Computed values

Q: What does r²SCAN+rVV10 give for Ga2Te2S (Cc)?
A: The single-axis rms displacement u_rms (Ga, 298 K) is 0.114 angstrom, the single-axis rms displacement u_rms (Te, 298 K) is 0.108 angstrom and the single-axis rms displacement u_rms (S, 298 K) is 0.135 angstrom.

Q: What does r²SCAN+SOC give for V4MnRh5 (P4/mmm)?
A: The mL(Mn) with spins along the c direction is 0.010 μ_B and the μ_orb of Mn (spins ∥ a) is 0.013 μ_B.

Q: What does r²SCAN+rVV10 with HSE06 band edges give for a bismuth oxychloride (001) (P4/nmm)/lanthanum stannate (100) (Fd-3m) junction (remark: this method missed its lab check)?
A: The conduction-band offset (BiOCl minus La2Sn2O7) is -1.88 eV.

Q: What does r²SCAN+SOC give for MnRhZn6 (P-6m2)?
A: The MAE/V is -0.076 MJ/m³ and the magnetocrystalline anisotropy energy is -0.051 meV per magnetic atom.

Task: estimate the r²SCAN+rVV10 result for 1L-SnSe on a rhodium(110) electrode (remark: the sheet didn't stay whole).
Answer: E_vac(with sheet) − E_vac(without sheet) -0.167 eV

Task: estimate the r²SCAN+SOC result for ZnSnO2 (C2/m).
Answer: Seebeck coefficient S of the undoped material in its most conductive direction at 900 K -969 uV/K, thermoelectric power of the undoped crystal along its second-best conducting axis at 900 K -504 uV/K and Seebeck coefficient S of the undoped material at 900 K along the principal axis of lowest conductivity -784 uV/K

Q: What does r²SCAN give for KSn4(PO4)3 (R3c)?
A: The single-axis rms displacement u_rms (K, 0 K) is 0.059 angstrom, the single-axis rms displacement u_rms (Sn, 0 K) is 0.044 angstrom, the single-axis rms displacement u_rms (P, 0 K) is 0.045 angstrom and the single-axis rms displacement u_rms (O, 0 K) is 0.065 angstrom.

Task: estimate the r²SCAN+rVV10 result for GaAlS3 (Cmc21).
Answer: √⟨u_a²⟩ of Ga at 298 K 0.084 angstrom, root mean square displacement (RMSD) of Ga along the crystallographic b axis at 298 K 0.114 angstrom, rms displacement of Ga along c at 298 K 0.079 angstrom, √⟨u_a²⟩ of Al at 298 K 0.087 angstrom, root mean square displacement (RMSD) of Al along the crystallographic b axis at 298 K 0.103 angstrom and rms displacement of Al along c at 298 K 0.088 angstrom

Task: estimate the r²SCAN result for CaLaAg (I4mm).
Answer: cohesion energy 3.11 eV atom⁻¹, DOS(EF) 0.78 per eV per atom, bare electronic specific heat coefficient γ 5.55 mJ/(mol K²) and crystallographic density Dx 5.02 g/cm³

Task: estimate the r²SCAN+rVV10 result for TeSeBr (Cmcm).
Answer: light transmittance τv of a 10 nm layer 43 %

Task: estimate the r²SCAN result for strontianite (SrCO3) (Pnma) (at 300 K).
Answer: cutoff frequency for 90% of the phonon heat transport 188 1/cm

Task: estimate the r²SCAN+rVV10 result for BiMgAuTe3 (P21/m).
Answer: elastic anisotropy (universal index) 2.9

Task: estimate the r²SCAN with HSE06 band edges result for Sc on Hf's site in cubic Hf3N4 (I-43d) (in equilibrium with the phases into which the crystal would decompose).
Answer: energy of formation for net charge 0 with the electron chemical potential at the VBM 1.59 eV and energy of formation for net charge -1 with the electron chemical potential at the VBM 1.60 eV

Task: estimate the r²SCAN result for Rh2FeIn (P4/mmm).
Answer: K/G 3.11

Task: estimate the HSE06 result for a Ni substitutional on Si in melt-quenched amorphous N-Si (42.9 at.% Si, balance N) (remark: this method missed its lab check in oxides; a learned potential made the glass; often inside a band).
Answer: standard deviation over sites of the vertical charge transition level above the VBM, charge -2 to -3 0.26 eV

Q: What does r²SCAN+SOC give for Sc2MnPd (P4/mmm)?
A: The MAE/V is -0.22 MJ/m³ and the magnetocrystalline anisotropy energy is -0.10 meV per magnetic atom.